DFT results

cobalt metal (Co) (P6_3/mmc), ledge along [1-210] characteristic of vicinal planes tilted towards (10-10) from the (10-11) face, one-layer step derived from non-reconstructed vicinal (40-43), 17.0 Å terraces capped by a narrowly spaced plane pair, second most energetically favorable edge termination at the PBEsol level, its lowest-coordination site being Co with 6 nearest neighbors; r²SCAN+rVV10 on rescaled PBEsol geometries (remark: such dipoles came out smaller than the few measured ones); dipole moment per step-edge period μ_step (positive for a work function decrease): 0.196 D
beryllium telluride (BeTe) (F-43m), under uniaxial tension along [110], all other stress components relaxed; r2SCAN; ε_trans along [001] at ε_axial = +1%: -0.4 %; ε_trans along [001] at ε_axial = +2.5%: -0.9 %; ε_trans along [001] at ε_axial = +5%: -1.9 %; ε_trans along [001] at ε_axial = +7.5%: -3.0 %; ε_trans along [001] at ε_axial = +10%: -4.0 %; ε_trans along [001] at ε_axial = +12.5%: -5.1 %
surface obtained by adding 1.3 N atoms per nm² to bare Mo(100), recoil ejection of MoN from the surface, kick along the outward normal to the group MoN as a whole with ligands that it shared with its neighbours, which has 9 Mo-Mo and 4 N-Mo bonds to the surface and whose Mo lies 0.60 Å below the highest atom, 0.79 nm² cell at 0 K; PBEsol on r²SCAN geometries (remark: the same calculation in r2SCAN missed its lab check on differences between elements' cohesive energies); unrelaxed removal energy of neutral MoN (all atoms fixed): 12.66 eV
amorphous In-Ga oxide (In:Ga = 3:1), O atom (bonded to 3 In and 1 Ga; 3.56 Å from the defect) at an O vacancy holding two H (charge +2; as one H on metal and a hydroxyl; the missing O was bonded to 3 In and 1 Ga; nearest metals Ga at 2.0 Å, In at 2.1 Å, In at 2.2 Å, In at 2.4 Å and In at 3.6 Å); r2SCAN (remark: such values missed their lab check; a learned potential made the glass); NQCC C_Q for ¹⁷O: -2.28 MHz; EFG asymmetry parameter η: 0.55
4H-carborundum (P6_3mc), Sc-Si pair (ScSi–SiC), lowest-energy configuration for each charge state; r2SCAN (remark: its two charges lie on unlike sites or axes; not checked against measurements); transition level ε(+/3+) measured from the VBM: 0.54 eV; d(ET − EV)/dp, +3/+1 level: 21 meV/GPa; d(EC − ET)/dp, +3/+1 level: -19 meV/GPa
bare (10-10) surface of AlN, ordered monolayer of the carboxylic acid C12H24O3 (R-COOH → RCOO* + H*, R = 11-hydroxyundecyl, H* on a surface anion), coverage 3.24 molecules nm⁻², 1 per surface cell; rev-vdW-DF2 (remark: this kind of calculation missed its lab check; such tilts were far too large); polar angle of the tail axis measured from the substrate normal: 53 °
a shorted capacitor of wurtzite ZnO (0001) between Ti-ended TiN(111) electrodes, 8 cation planes thick, rock-salt TiN strained to fit the film, single domain; r²SCAN+rVV10 (remark: not checked against measurements; an interface reacted; sensitive to the k-mesh; carriers spilled into the film in r2SCAN+rVV10, so barriers and fields reflect a pinned band edge, not the interface); out-of-plane internal field E_int in the film (positive if parallel to the polarization): 2.8 MV/cm
hexagonal ZnO (P63mc) in which Mo substitutes for 1.39% of the Zn (dopant concentration 5.9×10²⁰ cm⁻³), regular array of uncharged dopant atoms, r2SCAN-optimized cell of the undoped host, site point group 3m, spin-orbit effects omitted; r2SCAN (remark: the same calculation in HSE06 missed its lab check); theoretical band gap change of the undoped host at the same electron concentration in a jellium background: -0.025 eV; absorption-edge blueshift for the pristine host with as many added electrons and a uniform compensating background: 1.335 eV; optical effective mass for the same electron doping modelled by a uniform neutralising background instead of dopants: 0.469 m_e; unscreened plasma frequency of the undoped host with the same number of electrons in a jellium background: 1.86 eV
F diffusion along the coincidence interface of Ru(0001) with Si-terminated 3C-SiC(111), 4:3 supercell match, relative rotation 30°, with the strain (1.4% and 1.4%) applied to SiC; RPBE (remark: the same calculation in r2SCAN missed its lab check; an idealized interface); [2-1-10] diffusion activation energy, migration plus any defect formation: 1.78 eV; [01-10] diffusion activation energy, migration plus any defect formation: 1.78 eV
HfO2(-111) (monoclinic, fluorinated surface, 18.3 F/nm²), reaction Hf(OH)2* + F* + H2O(g) → Hf(OH)3* + HF(g) at a top Hf atom (originally bonded to 6 F; already out on the surface, 6.3 Å from its lattice site), on a reconstructed surface, cell area 1.31 nm²; rev-vdW-DF2//r²SCAN+rVV10 (remark: not checked against measurements; includes a rearrangement of the surface; the surface has many rebuilt forms, and lower ones may exist; the surface is metastable, as it has a lower form); reaction energy ΔE for taking up the ligand: -0.03 eV
the aqueous cleavage of the Sn-O bond of Sn(OH)3-OSi(OH)3 (a cluster model of a silicate of Sn) by H3PO4, 3 further explicit waters, etchant at 1 mol/L, a path on which the metal first binds the new group; ωB97M-V/SMD//B3LYP-D4 (remark: this method missed its lab check; includes the metal's uptake of water; the metal may hold too few waters; forms with a further bridge, which can be much lower, were left out); reactant-complex free energy at 25 °C, referenced to the free reactants: -44.6 kJ/mol; activation free energy ΔG‡ from the isolated reactants to TS1 at 25 °C (H transfer with formation of the Sn-O bond): -10.5 kJ/mol; free energy of the product complex with respect to the isolated reactants at 25 °C: -63.6 kJ/mol
otherwise Cl-covered Ge(001) with a (2×1) reconstruction, reaction NH3(g) → NH2* + H* (dissociative adsorption) at the two atoms of one dimer (bare Ge and bare Ge), 2.56 nm² supercell; r²SCAN+rVV10 (remark: this method missed its lab check on barriers); barrier height referenced to the adsorbed state: 1.67 eV; ETS relative to separated reactants: -0.18 eV; reverse barrier: 1.11 eV
precursor complex in the gas-phase ligand metathesis of WOF4 with Al(C2H5)3 giving WO(C2H5)F3 and Al(C2H5)2F, spin multiplicity 1; ωB97X-D3(BJ); d(W–F) for the bond broken by the reaction: 1.91 angstrom; W-F Mayer bond order (bond broken by the reaction): 0.75; d(Al–C) for the bond broken by the reaction: 1.99 angstrom; Al-C Mayer bond order (bond broken by the reaction): 0.96; W–C distance (bond formed in the reaction): 3.78 angstrom; bond order (Mayer) of the W–C bond formed on going from reactants to products: 0.00
(CH3)2NNH2 adsorbed on Ru(0001) precovered with p-cymene at 0.6 molecules per nm², 1.59 nm² cell, cymene: p-cymene; rev-vdW-DF2 (remark: this method missed its lab check on clean surfaces); binding energy to the surface (negative if bound): -1.53 eV
MgZnO2 (Pmc21) with F on 1.56% of the O sites (6.6×10²⁰ cm⁻³), ordered alloy, periodic array of neutral dopants, site beside 2 Mg and 2 Zn, at the undoped r2SCAN lattice, site symmetry m, no spin-orbit coupling; LAK on r²SCAN geometries (remark: the same calculation in HSE06 missed its lab check; another form is close in energy, and other methods may prefer it); Burstein–Moss shift of the undoped host at the same electron concentration in the rigid-band approximation: 0.746 eV; m*e,opt of the undoped host in the RBA at matched carrier density: 0.441 m_e; unscreened free-carrier plasma energy from rigid filling of the undoped host's conduction bands to the same electron concentration: 1.44 eV
amorphous indium-gallium oxide (1:5 In:Ga), In atom (neighbours O at 2.15, 2.16, 2.16 and 2.23 Å; H at 1.68 Å; nearest metal Ga at 2.87 Å; 1.68 Å from the defect) at an O vacancy holding one H (charge -1; as H on metal; the missing O was bonded to 1 In and 2 Ga; nearest metals Ga at 1.4 Å, Ga at 1.6 Å, In at 2.4 Å, Ga at 2.9 Å and Ga at 3.4 Å); r2SCAN (remark: not checked against measurements; a learned potential made the glass; metals trap two of the electrons, and in HSE06 such forms are almost never as stable as charge +1; without the cell's charged background, about 0.2 eV higher per unit of positive charge; with the core hole its sign may differ); initial-state In 1s core-level shift (CLS) from the mean In binding energy in the defect-free film: -0.12 eV; initial-state indium 1s core-electron binding energy minus that of the same atom without the defect: 0.06 eV
hexagonal lanthanum sesquioxide (P-3m1), Al-vacancy pair (AlLa–VO), q = +2, O sites with O–La = 2.73 Å (×6) and O–La = 2.37–2.45 Å (×4), respectively; r2SCAN; Bader partial charge q on one oxygen atom lying 1.5 Å from the defect center: -1.39 e; Bader partial charge q on one lanthanum atom lying 2.0 Å from the defect center: 2.10 e; Bader partial charge q on one lanthanum atom lying 2.3 Å from the defect center: 2.10 e; Bader partial charge q on one oxygen atom lying 2.4 Å from the defect center: -1.53 e; Bader partial charge q on one lanthanum atom lying 2.9 Å from the defect center: 2.06 e; Bader partial charge q on one oxygen atom lying 3.2 Å from the defect center: -1.53 e
amorphous indium-zinc oxide (1:5 In:Zn), O atom (bonded to 2 In and 2 Zn; 2.84 Å from the defect) at two interstitial H from a split H2 (charge 0; as one H on metal and a hydroxyl; the metals nearest to either H are Zn at 1.6 Å, Zn at 2.4 Å, Zn at 2.5 Å, In at 2.6 Å and In at 2.7 Å); r2SCAN (remark: not checked against measurements; a learned potential made the glass; includes a lasting rearrangement of the glass; with the core hole its sign may differ); initial-state O 1s core-level shift (CLS) from the mean O binding energy in the defect-free film: -0.13 eV; initial-state oxygen 1s core-electron binding energy minus that of the same atom without the defect: -0.03 eV
aluminium antimonide (AlSb) (F-43m), PKA on the Sb sublattice, 4-fold coordinated by Al, 144 atoms in the cell, 0 K, knock-on direction ≈3° from [111] and 68° from an outward bond vector, Al atom 4.6 Å ahead and 2.3 Å off that line; r²SCAN molecular dynamics; peak kinetic energy of any non-PKA atom (6.91 eV recoil): 1.4 eV; peak kinetic energy of any non-PKA atom (8.29 eV recoil): 1.5 eV; peak kinetic energy of any non-PKA atom (9.95 eV recoil): 2.1 eV; peak kinetic energy of any non-PKA atom (11.9 eV recoil): 1.3 eV; peak kinetic energy of any non-PKA atom (13.1 eV recoil): 0.6 eV; peak kinetic energy of any non-PKA atom (14.3 eV recoil): 0.8 eV
intermediate of the gas-phase protolysis Pt(MeCp)(CH3)2Cl + HCl → Pt(MeCp)(CH3)Cl2 + CH4, multiplicity = 1, with the newly formed H-C bond, the pre-existing Pt-C bond and no other reacting bond; r²SCAN-D4//ωB97X-D3(BJ) (remark: not checked against measurements); H(298 K) − ΣH(free reactants, 298 K): 114.7 kJ/mol
clean (110) surface of tungsten, F atom (in F3W; bonded to W) of the adsorbed product of the step WF4* → WF3* + F* (earlier: WF6 dissociates at its bond to F, then the fragment gives F to the face), adsorption density 0.88 nm⁻²; r²SCAN ΔSCF on r²SCAN+rVV10 geometries (remark: not checked against measurements; the product may have lower forms); ΔBE(F 1s) vs. F bonded to W in WF6(g) (adsorbate-free surface work function Φ added): -5.11 eV; F 1s BE shift, initial-state part (adsorbate-free surface WF added, reference: F bonded to W in gas-phase WF6): -2.64 eV; F 1s BE shift due to final-state effects, referenced to F bound to W in WF6 vapor (WF of the adsorbate-free surface added to the BE): -2.47 eV
*AlClI2 → *AlI2 + *Cl on Ni2Al3(10-11) (Al-terminated); harmonic transition-state theory on optB88-vdW//rev-vdW-DF2 (remark: the same calculation in rev-vdW-DF2 missed its lab check on barriers); base-10 logarithm of the forward reaction rate constant in s⁻¹ at 200 °C: 8.3; base-10 logarithm of the forward reaction rate constant in s⁻¹ at 300 °C: 9.1; base-10 logarithm of the forward reaction rate constant in s⁻¹ at 400 °C: 9.7; base-10 logarithm of the per-site reverse rate constant in s⁻¹ at 300 °C and unit coverages: 9.7; log10 of the probability of reaction per surface impingement from the gas at 300 °C: 0.0
amorphous In-Ga oxide (In:Ga = 1:2), Ga atom (neighbours O at 1.80, 1.87 and 1.96 Å; nearest metal Ga at 2.86 Å; 4.01 Å from the defect) with the most spin in its sphere at an O vacancy holding one H (charge 0; as H on metal; the missing O was bonded to 2 In and 2 Ga; nearest metals Ga at 1.7 Å, Ga at 2.3 Å, In at 2.4 Å, In at 2.6 Å and Ga at 3.6 Å); LAK on r²SCAN geometries (remark: a learned potential made the glass; it may ionize in a larger cell; this form is never the stable one in HSE06); s-orbital spin population in the atom's PAW sphere: 0.159 electrons; p-orbital spin population in the atom's PAW sphere: 0.099 electrons; spin-up minus spin-down d occupation in the atom's PAW sphere: 0.004 electrons
GaN (P63mc), ordered alloy with Ge on 1 of 8 Ga sites, wurtzite structure, neutral Ga7GeN8 cell of symmetry P3m1, in tension along [0001], other stresses relaxed; r2SCAN (remark: run without spin, though a magnetic state lies lower at the highest stress); interatomic distance of the most elongated Ge-N neighbor pair at 15% strain in tension: 2.674 angstrom